First-principles data

GdZnSi in P$\bar{6}$m2, (11$\bar{2}$0) facet, film 4.1 angstroms in thickness by PBEsol => magnetization M 2.45 Bohr magnetons per atom
fcc Co, (001) facet, film 10.4 angstroms in thickness by PBEsol => magnetization M 1.71 Bohr magnetons per atom
MnP, (100) film, thickness ~8 Å, As replacing the outermost P atoms by PBE => magnetization M 1.04 Bohr magnetons per atom
Hf$_2$VSe$_6$ in C2/m, sheet, 1 monolayer by LDA => magnetization M 0.13 Bohr magnetons per atom
CuSnO$_2$ in I4mm by PBE => magnetization M 0.00 Bohr magnetons per atom
HfTiVN$_3$ in Imm2 by optB88-vdW => magnetization M 0.18 Bohr magnetons per atom
Fe3Al in Fm-3m, (110) surface, 6.0 Å film by r2SCAN => magnetization M 1.89 Bohr magnetons per atom
CsFe$_2$As$_2$ in I4/mmm by r2SCAN => magnetization M 0.51 Bohr magnetons per atom
CoNi$_4$ in C2/m, (001) facet, film 5.2 angstroms in thickness by PBEsol => magnetization M 0.90 Bohr magnetons per atom
PdNi$_2$ in P$\bar{3}$m1, (10$\bar{1}$0) facet, film 11.4 angstroms in thickness by PBE (remark: doubtful) => magnetization M 0.58 Bohr magnetons per atom
RhCo2 in P-3m1, (10-10) surface, 4.5 Å film by PBEsol => magnetization M 1.30 Bohr magnetons per atom
Cr$_3$Fe$_4$ in C2/m, (100) facet, film 4.1 angstroms in thickness by PBEsol (remark: doubtful) => magnetization M 1.92 Bohr magnetons per atom
Fe$_2$AsPTe$_6$, sheet by RPBE => magnetization M 0.01 Bohr magnetons per atom
V$_4$GaS$_8$ in F$\bar{4}$3m, (001) facet, film 14.4 angstroms in thickness by r2SCAN => magnetization M 0.38 Bohr magnetons per atom
MnTiSe3 in R3m, sheet, 2 layers by rev-vdW-DF2 (remark: not the ground state) => magnetization M 0.94 Bohr magnetons per atom
Co$_2$Cu in C2/m by RPBE => magnetization M 1.08 Bohr magnetons per atom